DFT results

Task: estimate the BEEF-vdW on rev-vdW-DF2 geometries result for an ordered monolayer of the alcohol C10H5F17O (R-OH → RO* + H*, R = 1H,1H,2H,2H-perfluorodecyl, H* on a surface anion) on adsorbate-free α-Al2O3(0001) (molecular coverage 2.56 nm⁻², 1 per periodic cell) (remark: this kind of calculation missed its lab check; such changes were mostly too negative).
Answer: change in work function on coating (the step in the vacuum level, with no band bending) -0.18 eV

Task: estimate the optB88-vdW on rev-vdW-DF2 geometries result for an ordered monolayer of the carboxylic acid C13H10O2 (R-COOH → RCOO* + H*, R = biphenyl-4-yl, H* on a surface anion) on WO3(001) (monoclinic, clean surface) (molecular coverage 3.69 nm⁻², 2 per periodic cell) (remark: this kind of calculation missed its lab check; such changes were mostly too negative; protons moved, so the layer isn't quite the equation's product).
Answer: change in work function on coating (the step in the vacuum level, with no band bending) -2.32 eV

Task: estimate the rev-vdW-DF2 result for an ordered monolayer of the phosphonic acid C12H11O3P (R-PO(OH)2 → RPO3H* + ½ H2, R = biphenyl-4-yl) on bare Cu(100) surface (molecular coverage 5.26 nm⁻², 2 per periodic cell) (remark: this kind of calculation missed its lab check; such changes were mostly too negative; a proton has passed between the heads, so the equation gives their average form).
Answer: change in work function on coating -1.66 eV

Task: estimate the rev-vdW-DF2 result for an ordered monolayer of the phosphonic acid C12H11O3P (R-PO(OH)2 → RPO3H* + H*, R = biphenyl-4-yl, H* on a surface anion) on anatase-type TiO2 with a clean exposed (101) plane (molecular coverage 5.17 nm⁻², 2 per periodic cell) (remark: this kind of calculation missed its lab check; such changes were mostly too negative; not every molecule is bonded to the surface; protons moved, so the layer isn't quite the equation's product).
Answer: change in work function on coating (the step in the vacuum level, with no band bending) -1.77 eV

Task: estimate the r2SCAN+rVV10 on rev-vdW-DF2 geometries result for an ordered monolayer of the thiol C10H5F17S (R-SH → RS* + ½ H2, R = 1H,1H,2H,2H-perfluorodecyl) on bare Mo(110) surface (molecular coverage 2.86 nm⁻², 1 per periodic cell) (remark: this kind of calculation missed its lab check; such changes were mostly too negative).
Answer: change in work function on coating -0.22 eV

Q: What does rev-vdW-DF2 give for an ordered monolayer of the phosphonic acid C12H27O3P (R-PO(OH)2 → RPO3H* + ½ H2, R = dodecyl) on bare Co(0001) surface (molecular coverage 4.76 nm⁻², 1 per periodic cell) (remark: this kind of calculation missed its lab check; such changes were mostly too negative)?
A: The change in work function on coating is -1.60 eV.

Task: estimate the rev-vdW-DF2 result for an ordered monolayer of the thiol C11H25NS (R-SH → RS* + H*, R = 11-aminoundecyl, H* on a surface anion) on bare monoclinic HfO2(-111) (4.58 molecules per nm², 2 per cell) (remark: this kind of calculation missed its lab check; such changes were mostly too negative; protons moved, so the layer isn't quite the equation's product).
Answer: change in work function on coating (the step in the vacuum level, with no band bending) -0.46 eV

Task: estimate the optB88-vdW on rev-vdW-DF2 geometries result for an ordered monolayer of the amine C18H39N (R-NH2 → RNH2*, R = octadecyl) on clean (100) facet of TiN (molecular coverage 3.74 nm⁻², 1 per periodic cell) (remark: this kind of calculation missed its lab check; such changes were mostly too negative; noisy by about 0.05 eV).
Answer: change in work function on coating -1.50 eV